Simulation summary

amorphous HfO2 with 6.7 F per nm², reaction [C6H7N]* + HfCl4 → [C6H7N]·HfCl4 at a full inhibitor layer of aniline (bound by aniline → aniline*; 3.3 per nm²), 1.19 nm² cell; ωB97M-V//r2SCAN+rVV10 (remark: not checked against measurements; one patch of a glass that a learned potential made; the slab has a lower form); reaction energy from the separated reactants to the adsorbed products: -0.44 eV; overall reaction energy, separated reactants to separated products: 0.91 eV